Computed values

Ga4Al2N3P3 (P2), neutral P vacancy (next to 2 Al and 2 Ga), 24-atom cell, from the pure elements | DFT (LDA) (remark: doubtful: it includes the strain energy of another functional's geometry) | defect formation enthalpy ΔH_f: 1.64 eV
MgIrO4 (P2_1/c), neutral O interstitial, 24-atom cell, from the pure elements | DFT (LDA) (remark: doubtful: it includes the strain energy of another functional's geometry) | defect formation enthalpy ΔH_f: 0.95 eV
RhAl5 (I4/mcm), neutral Al vacancy (2-fold site), 48-atom cell, Al-rich | optB88-vdW (remark: doubtful: it includes the strain energy of another functional's geometry) | defect formation enthalpy ΔH_f: 1.39 eV
NiC2N2S2 (C2/m), neutral N monovacancy, 42-atom cell, from the pure elements | r²SCAN+rVV10 | defect formation enthalpy ΔH_f: 2.61 eV
Sr2Pt3AuGe4 (P-4m2), neutral Pt monovacancy (4-fold site), 30-atom cell, from the pure elements | hybrid DFT (HSE06) (remark: doubtful: it includes the strain energy of another functional's geometry) | defect formation enthalpy ΔH_f: 1.44 eV
Ti3IrCo2 (P4/mmm), neutral Ti monovacancy (13-fold site), 24-atom cell, from the pure elements | PET-OMat-S (machine-learned potential) (remark: doubtful: a label or description may not fit the structure that was computed) | defect formation enthalpy ΔH_f: 2.20 eV
ordered Sn0.5Ge0.5O2 (C2/m), neutral Ge interstitial, 36-atom cell, from the pure elements | vdW-DF2 (remark: doubtful: it includes the strain energy of another functional's geometry) | defect formation enthalpy ΔH_f: -3.04 eV
Ir3Rh (C2/m), neutral Ir vacancy (site 3 of 3), 32-atom cell, Ir-rich | OFR2 (remark: doubtful: it includes the strain energy of another functional's geometry) | defect formation enthalpy ΔH_f: 1.97 eV
ordered In0.5Ga0.5S0.75Te0.25 (Pm), neutral In interstitial, 32-atom cell, from the pure elements | DFT-PBEsol (remark: doubtful: it relaxed to a cell whose proportions differ from the given one's by over 8%) | defect formation enthalpy ΔH_f: 1.68 eV
Mg4LaZn (Pmma), neutral Mg-on-Zn antisite defect, 24-atom cell, from the pure elements | r²SCAN+D4 (remark: doubtful: it includes the strain energy of another functional's geometry) | defect formation enthalpy ΔH_f: 0.80 eV
ordered Zn0.25Cd0.75Se (P-43m), neutral Se monovacancy, 32-atom cell, from the pure elements | vdW-DF-cx (remark: doubtful: it includes the strain energy of another functional's geometry) | defect formation enthalpy ΔH_f: 2.60 eV
Sc2ZrGaN (P4/mmm), neutral Sc monovacancy, 30-atom cell, from the pure elements | PET-OMAD-S (machine-learned potential) | defect formation enthalpy ΔH_f: 2.06 eV
WSSe (Pm), neutral S monovacancy (site 1 of 4), 24-atom cell, from the pure elements | DFT (LDA) | defect formation enthalpy ΔH_f: 4.07 eV
K3CaHP2O8 (C2/m), neutral interstitial He, 30-atom cell, from the pure elements | DFT-PBEsol | defect formation enthalpy ΔH_f: 0.40 eV
GeBi2Se4 (R-3m), neutral Se-on-Bi antisite, under +0.8% of biaxial strain in the (0001) plane (on the ordered crystal's own axes), 28-atom cell, from the pure elements | BEEF-vdW (remark: doubtful: it includes the strain energy of another functional's geometry) | defect formation enthalpy ΔH_f: -0.51 eV
Al3B2As5 (R3m), neutral B monovacancy (site 1 of 2), 70-atom cell, from the pure elements | PET-MAD-S 1.6 (machine-learned potential) (remark: doubtful: the cells may differ in a second way, such as a distortion that only some of them made, so their differences needn't come from the stated change) | defect formation enthalpy ΔH_f: 1.51 eV
ordered Sn0.5Ge0.5Se0.25Te0.75 (R3m), neutral Se monovacancy, 32-atom cell, from the pure elements | mBEEF (remark: doubtful: it includes the strain energy of another functional's geometry) | defect formation enthalpy ΔH_f: 2.51 eV
NaBaTa2O6 (Cmmm), neutral Ta monovacancy, 30-atom cell, from the pure elements | MACE-MPA-0 (machine-learned potential) | defect formation enthalpy ΔH_f: 7.27 eV
ZrCo4P2 (P4_2/mnm), neutral Zr monovacancy, 28-atom cell, from the pure elements | SevenNet-l3i5 (machine-learned potential) | defect formation enthalpy ΔH_f: 3.57 eV
CdZn5S5Se (Cm), neutral Se-on-S antisite defect (site 3 of 5), 36-atom cell, from the pure elements | rVV10 (remark: doubtful: it includes the strain energy of another functional's geometry) | defect formation enthalpy ΔH_f: 0.59 eV
Ti3NbC2N2 (Pm), neutral Nb-on-Ti antisite defect (site 2 of 4), 32-atom cell, from the pure elements | PET-OMat-S (machine-learned potential) | defect formation enthalpy ΔH_f: 1.37 eV
KBO2 (R-3c), neutral O monovacancy (4-fold site), 48-atom cell, from the pure elements | DFT (r2SCAN) | defect formation enthalpy ΔH_f: 5.74 eV
PdPtGe (P63mc), neutral Ge vacancy, 36-atom cell, from the pure elements | DFT (r2SCAN) | defect formation enthalpy ΔH_f: 2.38 eV
Hg3Zn3S4Se2 (Pmm2), neutral S-on-Se antisite defect (next to 4 Hg), 24-atom cell, from the pure elements | r²SCAN+D3(BJ)-ATM+SOC (remark: doubtful: it includes the strain energy of another functional's geometry) | defect formation enthalpy ΔH_f: -0.07 eV
TiTaNb2C3 (R3m), neutral Ti vacancy, 28-atom cell, from the pure elements | DFT-PBEsol | defect formation enthalpy ΔH_f: 6.78 eV
Pb6S2Se3Te (P3m1), neutral Se-on-S antisite defect (site 1 of 2), 36-atom cell, from the pure elements | DFT-PBEsol | defect formation enthalpy ΔH_f: 0.04 eV
Ba2SrB2O6 (C2/m), neutral Ba interstitial, 33-atom cell, from the pure elements | DFT (r2SCAN) | defect formation enthalpy ΔH_f: 4.96 eV
TiTaMo4 (Cmmm), neutral Ti monovacancy, 36-atom cell, from the pure elements | hybrid DFT (HSE06) (remark: doubtful: it includes the strain energy of another functional's geometry) | defect formation enthalpy ΔH_f: 5.09 eV
Nb3Zn (Pm-3n), neutral Nb monovacancy, 32-atom cell, Zn-rich | hybrid DFT (HSE06) (remark: doubtful: it includes the strain energy of another functional's geometry) | defect formation enthalpy ΔH_f: 2.02 eV
Ba2Ag4Sn3Bi (P-4m2), neutral Bi-on-Ag antisite defect (site 2 of 3), 30-atom cell, from the pure elements | hybrid DFT (HSE06) (remark: doubtful: it includes the strain energy of another functional's geometry) | defect formation enthalpy ΔH_f: -0.07 eV
monoclinic Y4Al2O9, neutral O monovacancy (site 4 of 9), 60-atom cell, from the pure elements | hybrid DFT (HSE06) | defect formation enthalpy ΔH_f: 6.28 eV
GaAl3PAs3 (Pmm2), neutral As vacancy (next to 4 Al), 32-atom cell, from the pure elements | hybrid DFT (HSE06) (remark: doubtful: it includes the strain energy of another functional's geometry) | defect formation enthalpy ΔH_f: 4.68 eV